Computed values

formula, symmetry, case, lab value, method, remark, result
In₂ZnRbP₃, P4₂/mmc, temperature: 300, -, HSE06, -, "largest eigenvalue of the κl tensor at 300 K (HSE06 + BTE) 1.21 W/mK; average lattice thermal conductivity without isotope scattering at 300 K from the Boltzmann transport equation using HSE06 1.12 W/mK; HSE06 four-phonon scattering fraction for heat-carrying modes at 300 K 19 %; mean free path above which phonons carry half of the heat at 300 K (Boltzmann transport, HSE06) 3.5 nm; 300 K lattice thermal conductivity (LTC) along a from the Peierls–Boltzmann equation using HSE06 1.06 W/mK; b-axis lattice thermal conductivity at 300 K (HSE06, phonon BTE) 1.06 W/mK"
Mn5RuAl3B6, Amm2, -, -, r2SCAN, -, net magnetization 0.00 μB/atom
PrCaSiBr, R3m, -, -, HSE06, 4f levels left out, theoretical lowest direct bandgap 0.97 eV
monoclinic copper monoxide, -, temperature: 300, "thermal conductivity 17.7 W/(m K) (ceramic, 311 K, bulk density 6.76 g/cm3), thermal conductivity 13.5 W/(m K) (298 K)", r²SCAN+U, without scattering by spins, "largest eigenvalue of κ_lat (r2SCAN+U, phonon BTE, T = 300 K) 68.81 W/mK; average κL at 300 K without isotope scattering (r2SCAN+U, phonon BTE) 55.79 W/mK; κph,a (300 K, r2SCAN+U BTE) 67.53 W/mK; κ_lat,b (300 K, BTE, r²SCAN+U) 57.92 W/mK; κL along c at 300 K (r2SCAN+U, phonon BTE) 36.87 W/mK"
magnesium chromite, Fd-3m, -, formation enthalpy -418.54 kcal/mol (298 K), r²SCAN+U, -, ΔHf -2.62 eV/atom
Tl₂Sb₂O₉P₂, P2₁/c, -, -, PBEsol, -, calculated density 5.37 g cm⁻³
Ag4PbP12, P21/c, -, -, r2SCAN, -, ΔHf -0.04 eV/atom
GaAl4P5, Cmc21, -, -, r²SCAN+rVV10, -, ΔE vs. competing phases 7 meV/atom
RuFeP₈, C2, -, -, HSE06, -, theoretical lowest direct bandgap 2.05 eV
AlTa₃, Pm-3n, -, -, r2SCAN, -, G 38 GPa; E-modulus 107 GPa
Al₂PbTe₄, I422, -, -, r²SCAN+rVV10, -, calculated density 5.72 g cm⁻³; ΔE vs. competing phases 33 meV/atom; cohesive energy (E_coh) 3.44 eV/atom
CuAsTeSe, Pnma, (001) surface plane, -, r²SCAN+rVV10, -, E_surf 0.15 J m-2